Computed values

Calculations on Li on Ga's site next to interstitial F in wurtzite GaN (P63mc) (charge -2, spin 1/2, about Cs symmetry, nucleus: Ga with 4 N at 1.95 to 1.97 Å, 2.66 Å from the atom with the most spin) with r²SCAN on HSE06 geometries yield a ⁶⁹Ga nuclear quadrupole coupling eQV_zz/h of 6.68 MHz and a net spin within the atom's Voronoi cell of -0.001 electrons.